Calculated properties

crystal, space group, method, result
CsRb3Au2HCl, No. 6, DFT-HSE06, highest Γ-point phonon frequency of the simulation cell 456.4 cm-1; mixing energy relative to Cs4Au2HCl and Rb4Au2HCl in the P2/m structure 1.388 meV per atom
Ga3AlN3As, No. 156, DFT-r2SCAN, ρ_calc 5.362 g/cm^3; average nearest-neighbour interatomic distance 1.987 Å; lattice constant a 3.351 Å; unit-cell parameter c 11.24 Å; mean distance d_avg of the 4 nearest atoms from the As site 2.341 Å